Gd3MoO6 (R-3) by GGA-PBE => formation energy -2.95 eV per atom
Cs5Zr2I2F11 (I4/mmm) by r²SCAN => formation energy -3.31 eV per atom
LiNaB<sub>2</sub>O<sub>4</sub> (P-1) by r²SCAN => formation energy -2.46 eV per atom
PdLiCs<sub>2</sub>Cl<sub>6</sub> (P4/mmm) by r2SCAN+rVV10 => formation energy -1.70 eV per atom
PH<sub>4</sub>F (R3m) by r2SCAN+D4 => formation energy -0.50 eV per atom
Gd3Pt2AuBi3 (P3m1) by r²SCAN => formation energy -0.97 eV per atom
TcReTe<sub>4</sub> (P-1) by r2SCAN+rVV10 => formation energy -0.20 eV per atom
CuOs<sub>4</sub>Zr<sub>5</sub> (P4/nmm) by r²SCAN => formation energy -0.52 eV per atom
KSb<sub>2</sub>O<sub>3</sub>Br (R3m) by r2SCAN+rVV10 => formation energy -1.55 eV per atom
Hf3Mn2Si3 (P63/mcm) by r²SCAN => formation energy -0.61 eV per atom
NaAgS (Cmcm) by r2SCAN+rVV10 => formation energy -0.69 eV per atom
germanium(IV) fluoride (GeF<sub>4</sub>) (I4<sub>1</sub>/amd) by r2SCAN+rVV10 => formation energy -2.50 eV per atom
VZrAs (I4/mmm) by GGA-PBE => formation energy -0.85 eV per atom
SnBaLi<sub>2</sub>S<sub>4</sub> (I-42m) by r2SCANh => formation energy -1.48 eV per atom
Ru<sub>3</sub>Mn<sub>3</sub>CaP<sub>4</sub> (P-6m2) by r²SCAN => formation energy -0.75 eV per atom
LaBS<sub>3</sub> (Pna2<sub>1</sub>) by GGA-PBE => formation energy -1.25 eV per atom
gallium(I) iodide (GaI) (Cmcm) by rev-vdW-DF2 => formation energy -0.40 eV per atom
beta′-lithium nickel phosphate by r²SCAN => formation energy -2.17 eV per atom
Li5Sn (Cmcm) by GGA-PBE => formation energy -0.30 eV per atom
ZnMnPN3 (Cc) by r2SCAN+rVV10 => formation energy -0.65 eV per atom
MnNiCl<sub>4</sub> (Imma) by GGA-PBE => formation energy -0.87 eV per atom
Au<sub>4</sub>Li<sub>2</sub>Na (I4/mmm) by r²SCAN => formation energy -0.38 eV per atom
Sc<sub>2</sub>HgSe<sub>4</sub> (P2/m) by r2SCAN+rVV10 => formation energy -1.39 eV per atom
FeNa<sub>2</sub>O<sub>3</sub> (Cc) by r2SCAN+U => formation energy -1.59 eV per atom
Ga<sub>2</sub>NiLi<sub>3</sub> (P3m1) by r²SCAN => formation energy -0.29 eV per atom
Ca2NiOsO6 (P21/c) by r2SCAN+U => formation energy -2.17 eV per atom
Y2Cu2SeS3 (P-1) by r2SCAN+D4 => formation energy -1.58 eV per atom
ScSbO<sub>4</sub> (Cmmm) by r²SCAN => formation energy -2.55 eV per atom
Ir<sub>2</sub>MgLaSi (P4/nmm) by GGA-PBE => formation energy -0.58 eV per atom
Zr<sub>3</sub>Ca<sub>7</sub>Sb<sub>2</sub>O<sub>18</sub> (P2<sub>1</sub>/c) by r²SCAN => formation energy -3.11 eV per atom
RbTaP<sub>2</sub>O<sub>8</sub> (C2/m) by r²SCAN => formation energy -2.68 eV per atom
H<sub>3</sub>OKBeF<sub>4</sub> (P3) by r2SCAN+rVV10 => formation energy -2.35 eV per atom